HSE06 run on Mg7CdTa16O48 (Fmmm) finished: net moment = 0.00 μB per atom
r2SCAN+rVV10 run on ErHg2Sn (P4/mmm) (remark: 4f moments left out) finished: net moment = 0.00 μB per atom
HSE06 run on orthorhombic CaB2C6 (No. 63) finished: calculated least direct gap = 1.06 eV
r2SCAN+rVV10 run on orthorhombic ScSbO4 (No. 65) finished: bulk modulus = 198 GPa